Computed values

## TlMnGe2Cl8 in No. 2
r2SCAN+U+rVV10 results
exfoliation energy: 14.0 meV/Å²
exfoliation energy: 55 meV/atom
layer ionisation energy: 6.91 eV

## ZnSn3Sb4 in No. 160
r2SCAN+rVV10 results
exfoliation energy: 11.2 meV/Å²
exfoliation energy: 24 meV/atom
exfoliation energy from a better stacking: 34.3 meV/Å²
layer states at Fermi level: 0.18 per eV per atom
layer band overlap: 0.39 eV

## HgMn3Cl8 in R-3m
r2SCAN+U+rVV10 results
exfoliation energy: 12.4 meV/Å²
exfoliation energy: 50 meV/atom
layer ionisation energy: 7.41 eV

## C6H6CaCl2N2O in No. 7
r2SCAN+rVV10 results
exfoliation energy: 30.0 meV/Å²
exfoliation energy: 48 meV/atom
layer ionisation energy: 5.83 eV
layer electron affinity: 2.59 eV

## As2O3 in No. 4, layer: kind 1 of 2
r2SCAN+rVV10 results
exfoliation energy: 17.6 meV/Å²
exfoliation energy: 64 meV/atom
layer ionisation energy: 6.34 eV
layer electron affinity: 2.16 eV

## Bi2MgSe4 in No. 166
r2SCAN+rVV10 results
exfoliation energy: 18.2 meV/Å²
exfoliation energy: 37 meV/atom
layer ionisation energy: 5.96 eV

## Ni(IO3)2·2H2O in No. 61
r2SCAN+rVV10 results
exfoliation energy: 40.5 meV/Å²
exfoliation energy: 79 meV/atom
exfoliation energy without relaxing the layer: 94.8 meV/Å²

## Ta2Te in No. 129
r2SCAN+rVV10 results
exfoliation energy: 32.8 meV/Å²
exfoliation energy: 65 meV/atom
layer states at Fermi level: 0.88 per eV per atom
layer work function: 3.79 eV
layer thickness between outermost nuclei: 7.62 Å

## AgV4S8 in No. 6
r2SCAN+rVV10 results
exfoliation energy: 26.0 meV/Å²
exfoliation energy: 36 meV/atom
layer states at Fermi level: 0.17 per eV per atom
layer step in vacuum level: 0.08 eV
layer thickness between outermost nuclei: 10.10 Å

## Ca2GeBr6 in P-31m
r2SCAN+rVV10 results
exfoliation energy: 10.6 meV/Å²
exfoliation energy: 53 meV/atom
layer ionisation energy: 6.97 eV
layer electron affinity: 2.90 eV

## BaSrCuGa in No. 160
r2SCAN+rVV10 results
exfoliation energy: 32.5 meV/Å²
exfoliation energy: 136 meV/atom
layer states at Fermi level: 0.27 per eV per atom
layer band overlap: 0.20 eV
layer step in vacuum level: 0.03 eV

## TiOBr in No. 59
r2SCAN+U+rVV10 results
exfoliation energy: 15.0 meV/Å²
exfoliation energy: 33 meV/atom
layer ionisation energy: 5.94 eV
layer electron affinity: 4.60 eV

## TaNTe in R-3m
r2SCAN+rVV10 results
exfoliation energy: 21.0 meV/Å²
exfoliation energy: 38 meV/atom
exfoliation energy from a better stacking: 21.6 meV/Å²
layer states at Fermi level: 0.27 per eV per atom
layer band overlap: 0.65 eV

## IrSeBr in P3m1
r2SCAN+rVV10 results
exfoliation energy: 18.5 meV/Å²
exfoliation energy: 70 meV/atom
layer step in vacuum level: 0.25 eV

## CdC10N2H8I2 in Cmmm
r2SCAN+rVV10 results
exfoliation energy: 15.4 meV/Å²
exfoliation energy: 33 meV/atom
layer ionisation energy: 5.05 eV

## Al2Te3 in No. 14
r2SCAN+rVV10 results
exfoliation energy: 13.8 meV/Å²
exfoliation energy: 64 meV/atom
layer ionisation energy: 5.19 eV

## Zn2In2Se5 in No. 160
r2SCAN+rVV10 results
exfoliation energy: 47.0 meV/Å²
exfoliation energy: 73 meV/atom
exfoliation energy from a better stacking: 50.7 meV/Å²
layer states at Fermi level: 0.17 per eV per atom
layer band overlap: 0.28 eV

## Cd2ZrF8·6H2O in C2/c
r2SCAN+rVV10 results
exfoliation energy: 43.6 meV/Å²
exfoliation energy: 70 meV/atom
exfoliation energy without relaxing the layer: 56.0 meV/Å²
layer ionisation energy: 7.38 eV

## Zr3TiTe20 in No. 38
r2SCAN+rVV10 results
exfoliation energy: 16.7 meV/Å²
exfoliation energy: 76 meV/atom
layer step in vacuum level: 0.02 eV
layer thickness between outermost nuclei: 5.39 Å
layer spacing in the crystal: 7.35 Å

## PoS in P1
r2SCAN+rVV10 results
exfoliation energy: 23.0 meV/Å²
exfoliation energy: 168 meV/atom
layer step in vacuum level: 0.73 eV
layer thickness between outermost nuclei: 1.95 Å

## As2S3 in No. 14
r2SCAN+rVV10 results
exfoliation energy: 18.0 meV/Å²
exfoliation energy: 88 meV/atom
layer ionisation energy: 6.15 eV
layer electron affinity: 3.60 eV

## Co2AsTe2 in P63/mmc
r2SCAN+rVV10 results
exfoliation energy: 24.4 meV/Å²
exfoliation energy: 57 meV/atom
layer states at Fermi level: 0.37 per eV per atom
layer work function: 4.79 eV
layer thickness between outermost nuclei: 5.28 Å

## Fe2VSe3 in P21/m
r2SCAN+rVV10 results
exfoliation energy: 19.8 meV/Å²
exfoliation energy: 65 meV/atom
layer ionisation energy: 5.12 eV
layer electron affinity: 4.83 eV

## VWTe4 in No. 8
r2SCAN+rVV10 results
exfoliation energy: 26.2 meV/Å²
exfoliation energy: 97 meV/atom
layer states at Fermi level: 0.35 per eV per atom
layer step in vacuum level: 0.08 eV
layer thickness between outermost nuclei: 4.12 Å